Hf4SnPbAs6 (I-42m), +1.6% biaxial strain in the (100) plane by DFT-PBEsol → volume 20.5 A^3/atom
LuInSb2O8 (Cm) by DFT-r2SCAN → volume 14.5 A^3/atom
BaP3 (C2/m), +3% biaxial strain in the (100) plane by DFT-r2SCAN → E(ε) − E(0) 11.29 meV atom⁻¹, average in-plane stress (tensile positive) 2.349 GPa
TlAlPAs (Cc) by DFT-HSE06 → ⟨d⟩ from the Tl site to its 4 NNs 2.643 Å
Cu2MgSiSe2Te2 (Fmm2) by DFT-HSE06 (remark: without LO-TO splitting) → highest phonon wavenumber at q = 0 (without LO–TO splitting) 394 cm⁻¹
Mg4O3F2 (C2/m) by PET-OMAD-S (machine-learned potential) → volume 10.4 A^3/atom
Sc2SiS (R-3m) by DFT-r2SCAN → lattice constant a 3.747 Å, c-axis length 18.95 Å, ρ 3.244 g/cm³, average distance from each atom to its closest neighbor 2.677 Å
FeSi2 (Fm-3m), -1% (111) biaxial strain by DFT (LDA) (remark: without LO-TO splitting) → highest phonon wavenumber at q = 0 (without LO–TO splitting) 337 cm⁻¹